compound & space group & system & functional & remark & energy relative to the most stable mid-terrace site [eV] \\
\hline
Pt & Fm-3m & adsorbed atomic H on the (111) surface, unreconstructed, with the B step (close-packed, with a triangular microfacet), on the vicinal (332) surface with terraces 12.8 Å wide, one H per 8.3 Å of step, with H in the terrace's middle, bonded to 2 Pt of the terrace & GGA-PBEsol & not checked against measurements; on a coarse k-mesh; may be a saddle & 0.07 \\